Simulation summary

Q: What does PBE0-D3(BJ)//ωB97X-D3(BJ) give for the splitting of a free C2F5Cl molecule into neutral CF2ClCF2 and F fragments (parent molecule: chloropentafluoroethane) (remark: not checked against measurements)?
A: The bond dissociation energy at 0 K is 5.12 eV.